First-principles data

cubic AcAu3Sc4O12 (actinium gold scandium oxide) [Im-3, #204] | DFT (r2SCAN) | main component Vzz of the EFG tensor at Au: 7.54 ×10²¹ V/m² | electric field gradient asymmetry η at the gold nucleus: 0.67 | magnitude of the Au quadrupole coupling constant: 99.7 MHz | highest Au NQR frequency: 53.4 MHz
monoclinic Fe-Pd-Pt compound Fe2Pd8Pt [C2/m, #12] | r2SCAN+SOC | iron orbital moment m_orb for the [−0.45 0 1] spin direction: 0.060 μB | platinum orbital moment m_orb for the [−0.45 0 1] spin direction: 0.120 μB | m_orb(Fe) for M ∥ b: 0.057 μB | m_orb(Pt) for M ∥ b: 0.141 μB
tetragonal La2Ni3RuAs4 (lanthanum nickel ruthenium arsenide) [P-4m2, #115] | DFT (r2SCAN) | Curie temperature (Tc): 102 K | total magnon bandwidth W_mag: 460 meV
Fr4HgBi2 [R-3m] | r2SCAN+rVV10 | main component Vzz of the EFG tensor at Hg: -59.9 ×10²¹ V/m² | electric field gradient asymmetry η at the mercury nucleus: 0.00 | magnitude of the Hg quadrupole coupling constant: 561 MHz | highest Hg NQR frequency: 280 MHz
orthorhombic Fe-Ni compound FeNi [Pmmn, #59] | r2SCAN+SOC | anisotropy constant K: 0.47 MJ/m³ | magnetic anisotropy energy (MAE): 0.033 meV per magnetic atom | magnetocrystalline anisotropy field μ₀H_A: 0.65 T | magnetic hardness parameter κ: 0.42 | upper bound on (BH)_max: 610 kJ/m³ [lab value: FeNi (L1_0, P4/mmm): magnetic anisotropy constant 1.3 MJ/m³ (uniaxial Ku, partially ordered, order parameter 0.4)]
monoclinic Ti6O11(OH)2 [C2/m, #12] | DFT (r2SCAN) | square root of the per-axis mean-square displacement (MSD) of Ti at 298 K: 0.070 Å | square root of the per-axis mean-square displacement (MSD) of O at 298 K: 0.089 Å | square root of the per-axis mean-square displacement (MSD) of H at 298 K: 0.166 Å
orthorhombic BaZn2As2, As self-interstitial (As_i) | hybrid DFT (HSE06) (remark: further charges may be stable) | (+/-) defect level above the top of the valence band: 0.25 eV | (+/-) defect level below the bottom of the conduction band: 0.53 eV
orthorhombic SrCa2WN4 (strontium calcium tungsten nitride) [Pbca, #61] | DFT (r2SCAN) | αh: 6.79